Simulation summary

InP
functional: DFT-r2SCAN
calculated band gap: 1.02 eV
expt.: band gap 1.34 eV (zincblende, 300 K, direct)